DFT results

DFT-PBEsol gives CoPt3(11-20) surface (space group R-3m) (8.2-Å-thick slab) a work function Φ of 5.2 eV. DFT-r2SCAN predicts that a neutral vacancy on the Si sublattice (V_Si) (site 2 of 3) in Mn3Fe8Si5 (space group Pm-3m) (32 atoms per supercell, pure elements as reference) (remark: doubtful) has an E_f of 4.4 eV. DFT-HSE06 gives InSnBi(100) surface (space group I4mm) (5.4-Å-thick slab) a calculated band gap E_g of 0.0 eV. DFT-PBEsol predicts that neutral antisite Cr on the Pt sublattice (Cr_Pt) (12-fold site) in CrPt5P (space group P4/mmm) (28-atom simulation cell) (remark: doubtful) has a DOS within ~0.4 eV of E_F of 0.749 states/eV per atom, a spin polarization P close to the Fermi level of 60.97 %, a net spin magnetic moment per cell of 9.191 μ_B and a highest spin magnetic moment among all atomic sites of 2.920 μ_B.